| Compound | Symmetry | System | Method | Calculated band gap [eV] |
|---|---|---|---|---|
| InZn2N | P6_3/mmc | - | HSE12s | 0.00 |
| InSnRbBr2Cl4 | C2 | - | HISS | 3.95 |
| Al2GaPAs2 | I-4m2 | -2% axial strain in the [001] direction | HSE06 | 2.00 |
| PtRuHfMg | F-43m | - | HSE06 | 0.00 |